Simulation summary

formula  space group  case  theory  smallest-magnitude principal value of the ¹³C hyperfine tensor [MHz]  ¹³C hyperfine tensor eigenvalue with the second-largest absolute value [MHz]  largest-magnitude principal component of the carbon-13 HFC tensor [MHz]  core spin-polarisation contribution to the ¹³C Fermi contact term [MHz]
carbon (C)  Fd-3m, #227  substitutional S dopant complexed with a substitutional S dopant, charge -1, spin 1/2, about Cs symmetry, nucleus: C with 4 C at 1.54 to 1.56 Å, 3.97 Å from the atom with the most spin  HSE06  19.5  19.6  25.1  -1.59
4H-silicon carbide  P63mc, #186  antisite C on the Si sublattice complexed with C-site F, 4H polytype, charge +2, spin 1/2, on the hexagonal site of Si and the quasi-cubic site of C, about Cs symmetry, nucleus: C with 1 C at 1.57 Å and 3 Si at 1.92 to 1.97 Å, 1.57 Å from the atom with the most spin  HSE06  -22.8  -23.9  -25.7  2.10